DFT results

Crystal & Symmetry & Case & Functional & Remark & Equilibrium E$_{a}$ for Ti-vacancy-assisted diffusion from the ground-state site, Ti-rich [eV] & Q (V_Ti mechanism, equilibrium, N-rich, from the most stable site) [eV] \\
\hline
Ti$_{2}$N (dititanium nitride) & P4$_{2}$/mnm & copper impurity atoms dissolved, chemical potentials bounded by the elemental phases or spontaneous vacancy formation, competing compounds not considered & DFT-r2SCAN & this method missed its lab check & 6.26 & 3.59 \\